Task: estimate the DFT-PBEsol result for a neutral Mg-on-Rh antisite in MgZnRh4O8 (F-43m) (28-atom cell).
Answer: mean outward shift of the defect site's first shell of neighbours 0.040 Å and largest shift of a host atom 0.074 Å

Task: estimate the DFT-PBE result for neutral V_{O} (site 3 of 3) in KLaTi2O6 (#38) (30-atom cell) (remark: doubtful).
Answer: net spin moment of the cell 0.050 μB

Q: What does PET-MAD-S 1.6 (machine-learned potential) give for a 2D slab of Si3GeC4?
A: The formation energy is 0.37 eV/atom.

Q: What does DFT-r2SCAN give for neutral Ta_{i} in Ta5NbN3 (#8) (27-atom cell)?
A: The largest shift of a host atom is 1.794 Å.